gaseous Cu(acac)(C2Me2)⁺ (doublet, cation of: (acetylacetonato)(2-butyne)copper) was studied in ωB97X-D3(BJ), where its net Hirshfeld charge on the Cu atom equals 0.69 e, its Hirshfeld fragment charge q(acac) equals -0.01 e, its Hirshfeld charge on the 2-butyne ligand equals 0.33 e, its Hirshfeld spin population ρ_spin(Cu) equals 0.60, its net Hirshfeld spin on the acetylacetonate (acac) ligand equals 0.35 and its Hirshfeld spin population on the 2-butyne ligand equals 0.04.